Crystal & Space group & Case & Theory & Density of electronic states g(E) within roughly 0.2 eV on either side of the Fermi level [states/eV per atom] \\
\hline
TaNb$_2$N$_3$ & Immm & external pressure of 6 GPa & LAK & 0.430 \\